{"formula": "Ni₂Al₃", "sg": "P3̄m1", "case": "vacancy-assisted vanadium migration, substituting for Ni, as a complex with a vacant Ni site", "xc": "DFT (r2SCAN)", "Bader charge on V at the saddle point [e]": 0.21, "μ(V) at the transition state [Bohr magnetons]": 1.90, "relaxation volume ΔV_rel at the transition state [Å³]": 8.9, "shortest V–Al separation in the transition-state geometry [angstrom]": 2.53, "shortest V–Ni separation in the transition-state geometry [angstrom]": 2.69}
{"formula": "one V adatom on free-standing monolayer 1T-PtSe₂ with one Pt vacancy", "case": "adsorbed state for incidence from below", "xc": "r2SCAN+rVV10", "QB(V) [e]": 1.20, "Hirshfeld-partitioned spin magnetization on V [Bohr magnetons]": 2.34, "spin moment of the whole cell (N↑ − N↓) [Bohr magnetons]": 3, "nearest-neighbor V–Pt distance [angstrom]": 2.45, "nearest-neighbor V–Se distance [angstrom]": 2.47}
{"formula": "WC", "sg": "P-6m2", "case": "V on W's site", "xc": "DFT (r2SCAN)", "net Bader charge of vanadium [e]": 1.45, "V site moment, m(V) [Bohr magnetons]": 0, "Ω_rel [Å³]": -2.2, "shortest V-C interatomic distance [angstrom]": 2.19, "shortest V-W interatomic distance [angstrom]": 2.81}
{"formula": "Ni₂Si", "sg": "Pnma", "case": "vanadium diffusing interstitially, lattice parameters b < a < c", "xc": "DFT (r2SCAN)", "net atomic charge of V from Bader analysis, lowest-energy state [e]": 1.10, "local magnetic moment on V in the most stable configuration [Bohr magnetons]": 1.50, "defect relaxation volume in the ground state [Å³]": 22.5, "closest V-Si contact in the lowest-energy structure [angstrom]": 2.46, "closest V-Ni contact in the lowest-energy structure [angstrom]": 2.59}